Calculated properties

When a (113) slab of Al3 Sb1 Te3 [Amm2] is calculated with r2SCAN+rVV10, the specific surface energy is 0.5 J m-2. We ran r2SCAN+rVV10 on a (103) slab of As8 Cd1 In4 Sn2 Zn1 [P-42m] and found that its specific surface energy is 0.8 J m-2. We ran r2SCAN meta-GGA on a (001) slab of Ca1 Ge1 N3 Na1 Sr1 [C2/m] and found that its specific surface energy is 1.0 J m-2. We ran r2SCAN+rVV10 on the (0001) surface of HfGe4S6 [R3c] and found that its specific surface energy is 0.2 J m-2. We ran r2SCAN+rVV10 on a (010) slab of Ag1 Sb3 Sn2 [Cc] and found that its specific surface energy is 0.6 J m-2. When a (211) slab of Cu3 Ga1 [Pm-3m] is calculated with r2SCAN meta-GGA, the specific surface energy is 1.5 J m-2. We ran r2SCAN+rVV10 on a (103) slab of As1 F1 S1 [P212121] and found that its specific surface energy is 0.2 J m-2. We ran r2SCAN+rVV10 on a (01-11) slab of Ti1 V2 [P-3m1] and found that its specific surface energy is 2.4 J m-2. We ran r2SCAN meta-GGA on a (001) slab of tetragonal Sr2MgTeO6 (remark: may be polar) and found that its specific surface energy is 1.4 J m-2. We ran r2SCAN+rVV10 on the (0001) surface of LaNb3S6 [P6322] and found that its specific surface energy is 1.1 J m-2. When a (001) slab of Ge1 O8 Ti1 Zr2 [I-4] is calculated with r2SCAN+rVV10, the specific surface energy is 1.4 J m-2. We ran r2SCAN+rVV10 on a (221) slab of O1 Sc2 [Pn-3m] and found that its specific surface energy is 1.2 J m-2. When a (201) slab of S4 Sn3 [C2/m] is calculated with r2SCAN+rVV10, the specific surface energy is 0.2 J m-2. When a (001) slab of Ag1 O4 Pt1 Rh1 [Imma] is calculated with r2SCAN meta-GGA (remark: may be polar), the specific surface energy is 1.4 J m-2. When a (311) slab of Cd1 O4 Sc2 [Fd-3m] is calculated with r2SCAN meta-GGA, the specific surface energy is 1.5 J m-2. We ran r2SCAN meta-GGA on a (102) slab of Be9 Cu2 Sn1 Te12 [P-42m] and found that its specific surface energy is 0.8 J m-2.